According to r2SCAN, monoclinic Al2B4As3PSb2 (#8) has a longitudinal speed of sound in a polycrystal of 6.574 km/s, a transverse speed of sound in a polycrystal of 4.029 km/s and an elastic Debye temperature of 506.2 K.
According to r2SCAN, the monoclinic IrInO4(001) surface (#14) (13.1 Å film) has a density of states within about 0.2 eV of the Fermi level of 0.414 states/eV per atom.
At the SG4 level, the point defect Vac_As^{×} in tetragonal AgIn3As2Se2 (#115) (32-atom cell, from the pure elements) shows a defect formation energy of 2.3 eV.
At the LDA level, the point defect Vac_Pd^{×} in orthorhombic KPdH (#63) (36-atom cell, from the pure elements) (remark: doubtful: it includes the strain energy of another functional's geometry) shows a defect formation energy of 0.4 eV.
At the MACE-MPA-0 (machine-learned potential) level, rhombohedral Ga4Al3P3Sb4 (#160) shows an elastic constant C44 of 26.51 GPa, a Poisson's ratio (Hill average) of 0.291 and a Vickers hardness (empirical estimate) of 4.325 GPa.
At the PBEsol level, the monoclinic V10Mn(100) surface (#12) (6.9 Å film) shows a work function of 3.9 eV.
At the r2SCAN+D3(BJ)-ATM level, the cubic Rh4InSe8(001) surface (#216) (5.3 Å film) shows a surface energy of 0.6 J/m².
At the PBEsol level, Pb substituting for Ga in Mg2GaSbN4 (Pmn21) (1 in 4) shows a substitution energy of 3.4 eV.
At the r2SCAN level, the tetragonal RbNa2NiO2(100) surface (#139) (9.3 Å film) shows an ionization potential of 2.0 eV.
At the PBEsol+DMFT level, tetragonal La2Co3CuAs4 (#115) shows a largest lasting moment of a d shell in the paramagnet of 0.805 μB and a largest instantaneous moment of a d shell of 1.546 μB.
At the PBEsol level, a thin film exposing the (10-10) face of TiPdIn (about 8 Å thick, with Ga for the outermost In) shows a computed band gap of 0.0 eV.
At the PBEsol level, tetragonal BaScAs (#129) shows a volume of 32 Å³ per atom.
At the HISS level, Cd substituting for Si in C40 TiSi2 (P6222) (5.56% Cd) shows a density of states within about 0.4 eV of the Fermi level of 0.339 states/eV per atom.
At the PBEsol level, tetragonal Sc2Pt11AuIn2 (#139) shows a density of states within about 0.4 eV of the Fermi level of 0.538 states/eV per atom.
According to PBEsol, tetragonal HfTa4C5 (#139) (remark: without LO-TO splitting) has a top optical phonon of 656 cm⁻¹.
According to HSE06, monoclinic FeCo2 (#11) has a computed band gap of 0.0 eV.
At the HISS level, a sheet of plumboselite (Pb3SeO5) (Cmc21) (1 layer) shows a computed band gap of 4.5 eV.
At the r2SCAN level, Ca3MgLa2Pt4 (C222) shows an energy of formation of -0.8 eV per atom.
At the HSE06 level, the (110) surface of Fr2NaAlCl6 (Fm-3m) (14.6 Å film) shows a mean distance to the nearest neighbour of 2.635 Å, a distance between the film's outermost nuclei of 14.25 Å and a shortest distance between two atoms of 2.231 Å.
According to r2SCAN, the point defect Se_Zn in chalcopyrite ZnGeAs2 (1 in 16) has a lattice constant a of 5.704 Å, a lattice constant c of 11.19 Å, a mean distance from the doped site to its 4 nearest neighbours of 2.731 Å and a change in volume per atom of 1.044 %.
At the HISS level, a (10-10) film of HfNbCSn (about 8 Å thick, with Al for the outermost Sn) shows a computed band gap of 0.0 eV.
At the HSE06 level, tetragonal SrYSb (#139) shows a density of states within about 0.4 eV of the Fermi level of 0.749 states/eV per atom.
According to HSE06, the tetragonal ZrNiSi(001) surface (#129) (12.7 Å film) has a work function of 3.1 eV.
At the PBEsol level, cubic HfIrCoAl (#216) shows an energy of formation of -0.8 eV per atom.